{"formula": "HgIn2", "sg": "I4/mmm", "case": "Cd replacing In (CdIn), x_Cd = 25%", "xc": "GGA-PBEsol", "average distance from the impurity site to the 12 nearest atoms [angstrom]": 3.235, "ΔV_atom/V_atom [%]": -3.208}
{"formula": "L12 AlCu3", "case": "Sn replacing Cu (SnCu), site fraction 1/24", "xc": "GGA-PBE", "average distance from the impurity site to the 12 nearest atoms [angstrom]": 2.735, "ΔV_atom/V_atom [%]": 3.000}